{"compound": "PdAl2", "space_group": "Fm-3m", "system": "type: rutile", "method": "revTPSS", "relative total energy ΔE of the rutile structure [meV atom⁻¹]": 341}
{"compound": "AuGa2", "space_group": "Fm-3m", "method": "r²SCAN", "relative total energy ΔE of the rutile structure [meV atom⁻¹]": 172}
{"compound": "UN2", "space_group": "Fm-3m", "method": "r²SCAN", "relative total energy ΔE of the rutile structure [meV atom⁻¹]": 168}
{"compound": "antifluorite K2O", "space_group": "Fm-3m", "method": "r²SCAN", "relative total energy ΔE of the rutile structure [meV atom⁻¹]": 73}
{"compound": "fluorite-type yttrium dihydride", "method": "r²SCAN", "relative total energy ΔE of the rutile structure [meV atom⁻¹]": 282}
{"compound": "IrGe2", "space_group": "Fm-3m, cubic", "method": "r²SCAN", "relative total energy ΔE of the rutile structure [meV atom⁻¹]": 49}
{"compound": "antifluorite magnesium silicide", "method": "r²SCAN", "relative total energy ΔE of the rutile structure [meV atom⁻¹]": 224}
{"compound": "Sr2Rh", "space_group": "Fm-3m, cubic", "method": "r²SCAN", "relative total energy ΔE of the rutile structure [meV atom⁻¹]": -12}